{"compound": "cesium sodium zirconium sulfide CsNaZrS3", "space_group": "No. 63", "method": "r²SCAN+rVV10", "splitting of the top two valence bands [eV]": 0.13}
{"compound": "In2SnS5", "space_group": "P1", "method": "r²SCAN+rVV10", "splitting of the top two valence bands [eV]": 0.23}
{"compound": "C28H12F4N4O2S2", "space_group": "No. 2", "method": "r²SCAN+rVV10", "splitting of the top two valence bands [eV]": 0.18}
{"compound": "palladium fluoride PdF4", "space_group": "No. 43", "method": "DFT-r2SCAN", "splitting of the top two valence bands [eV]": 0.09}
{"compound": "C12H12BiI3N2", "space_group": "No. 2", "method": "r²SCAN+rVV10", "splitting of the top two valence bands [eV]": 0.08}
{"compound": "TlCaF5", "space_group": "C2/c", "method": "DFT-r2SCAN", "splitting of the top two valence bands [eV]": 0.03}
{"compound": "LaOSe", "space_group": "I4/mmm", "method": "DFT-r2SCAN", "splitting of the top two valence bands [eV]": 0.00}
{"compound": "cesium niobium tungsten oxide CsNbWO6", "space_group": "No. 74", "method": "DFT-r2SCAN", "splitting of the top two valence bands [eV]": 0.00}
{"compound": "TcCaO4Br", "space_group": "No. 12", "method": "DFT-r2SCAN", "splitting of the top two valence bands [eV]": 0.10}
{"compound": "Tl3GeTe3", "space_group": "No. 2", "method": "r²SCAN+rVV10", "splitting of the top two valence bands [eV]": 0.17}
{"compound": "rubidium beryllium scandium selenide RbBeScSe3", "space_group": "No. 11", "method": "r²SCAN+rVV10", "splitting of the top two valence bands [eV]": 0.04}
{"compound": "strontium lead sulfide SrPb2S3", "space_group": "No. 71", "method": "r²SCAN+rVV10", "splitting of the top two valence bands [eV]": 0.69}
{"compound": "AuCs5PoO2", "space_group": "No. 123", "method": "r²SCAN+rVV10", "splitting of the top two valence bands [eV]": 0.00}
{"compound": "potassium sodium zinc hydride K2NaZnH5", "space_group": "No. 140", "method": "DFT-r2SCAN", "splitting of the top two valence bands [eV]": 0.00}
{"compound": "C6H14N4O6", "space_group": "No. 14", "method": "r²SCAN+rVV10", "splitting of the top two valence bands [eV]": 0.00}
{"compound": "(NH4)2HPO3·H2O", "space_group": "No. 14", "method": "r²SCAN+rVV10", "splitting of the top two valence bands [eV]": 0.00}
{"compound": "Hg(HF2)2", "space_group": "Fddd", "method": "DFT-r2SCAN", "splitting of the top two valence bands [eV]": 0.00}
{"compound": "Sn4SiTe6", "space_group": "No. 9", "method": "r²SCAN+rVV10", "splitting of the top two valence bands [eV]": 0.01}
{"compound": "MgHgI2", "space_group": "R-3m", "method": "r²SCAN+rVV10", "splitting of the top two valence bands [eV]": 1.53}
{"compound": "rubidium silver calcium chloride Rb2AgCaCl5", "space_group": "No. 36", "method": "r²SCAN+rVV10", "splitting of the top two valence bands [eV]": 0.00}
{"compound": "potassium silver magnesium bromide K2AgMgBr5", "space_group": "No. 36", "method": "r²SCAN+rVV10", "splitting of the top two valence bands [eV]": 0.00}
{"compound": "francium uranium sulfide Fr2US4", "space_group": "No. 139", "method": "r²SCAN+rVV10", "splitting of the top two valence bands [eV]": 0.00}
{"compound": "CaZnF4", "space_group": "P21/c", "method": "DFT-r2SCAN", "splitting of the top two valence bands [eV]": 0.00}
{"compound": "Rb5SiO5H", "space_group": "No. 12", "method": "DFT-r2SCAN", "splitting of the top two valence bands [eV]": 0.00}
{"compound": "rubidium copper bromide Rb2CuBr5", "space_group": "No. 107", "method": "r²SCAN+rVV10", "splitting of the top two valence bands [eV]": 0.08}
{"compound": "K2Zr(NH2)6", "space_group": "R-3c", "method": "DFT-r2SCAN", "splitting of the top two valence bands [eV]": 0.13}
{"compound": "Ca2AlO3Cl", "space_group": "P4/nmm", "method": "r²SCAN+rVV10", "splitting of the top two valence bands [eV]": 0.00}
{"compound": "potassium copper gallium chloride KCuGa2Cl8", "space_group": "No. 147", "method": "r²SCAN+rVV10", "splitting of the top two valence bands [eV]": 0.00}
{"compound": "C11H8Br3O7Re", "space_group": "No. 2", "method": "r²SCAN+rVV10", "splitting of the top two valence bands [eV]": 0.06}
{"compound": "C8H22Br2Si3", "space_group": "No. 15", "method": "r²SCAN+rVV10", "splitting of the top two valence bands [eV]": 0.00}
{"compound": "Rb4BaU3O12", "space_group": "Im-3m", "method": "DFT-r2SCAN", "splitting of the top two valence bands [eV]": 0.00}
{"compound": "hexagonal Ga2S3", "space_group": "No. 169", "method": "DFT-r2SCAN", "splitting of the top two valence bands [eV]": 0.17}